Calculated properties

crystal  functional  average Born dynamical charge of antimony [e]  average Born dynamical charge of selenium [e]
SbSe glass (atomic ratio Sb:Se = 20:80)  r2SCAN+rVV10  2.79  -0.70
Sb–Se glass (32 at.% Sb and 68 at.% Se)  r2SCAN+rVV10  3.01  -1.42